First-principles data

Li5MgSbTe2 (P3m1) was studied in r2SCAN+rVV10, where its volume equals 23.3 Å³/atom.
Co5Ge (Cmmm, no. 65) was studied in DFT-r2SCAN, where its density equals 8.97 g/cm³, its energy above competing phases equals 69 meV/atom, its cohesive energy equals 4.55 eV/atom and its states at Fermi level equals 0.60 per eV per atom.
Within r2SCAN+rVV10, Ca2Bi2(PO4)3Cl (P1, no. 1) is found to have a volume of 15.3 Å³/atom.
MgTi3V9O16 (R-3m, no. 166) was studied in r2SCAN+U, where its calculated band gap equals 0.98 eV.
α-sodium manganese(III) oxide (C2/m, no. 12) was studied in r2SCAN+U, where its shear modulus equals 70 GPa and its Young's modulus equals 172 GPa.
Within DFT-r2SCAN, Zr5Ge4 (P41212, no. 92) is found to have a magnetic moment of 0.00 μB/atom.
Nb5CrC5 (Cm) was studied in DFT-r2SCAN, where its density equals 7.33 g/cm³, its energy above competing phases equals 51 meV/atom, its cohesive energy equals 7.24 eV/atom and its states at Fermi level equals 0.30 per eV per atom.
GaRuNbO6 (P-1, no. 2) was studied in DFT-r2SCAN, where its density equals 6.16 g/cm³, its energy above competing phases equals 35 meV/atom and its cohesive energy equals 5.70 eV/atom.
Within r2SCANh, LiAgAl2S4 (Pc, no. 7) is found to have a calculated band gap of 4.06 eV.
C3Sb5As (P-3, no. 147) was studied in r2SCAN+rVV10, where its formation energy equals 0.02 eV/atom.
GeSb2O7 (P21/c, no. 14) was studied in r2SCAN+rVV10, where its density equals 6.62 g/cm³, its energy above competing phases equals 21 meV/atom and its cohesive energy equals 4.55 eV/atom.
Within r2SCAN+rVV10, Si2O3I2 (P321, no. 150) is found to have a density of 3.14 g/cm³, an energy above competing phases of 62 meV/atom and a cohesive energy of 5.03 eV/atom.
Within DFT-r2SCAN, Co2Be2H (P4/mmm, no. 123) is found to have a bulk modulus of 201 GPa.
SrY2NiO5 (Cmcm, no. 63) was studied in r2SCAN+U, where its density equals 5.49 g/cm³ and its energy above competing phases equals 90 meV/atom.
The (010) surface of gallium(II) selenide (GaSe) (Pmn21, no. 31) was studied in r2SCAN+rVV10, where its surface energy equals 0.48 J/m2.
Within DFT-HSE06, LuB3O6 (Pca21, no. 29) is found to have a calculated band gap of 7.68 eV.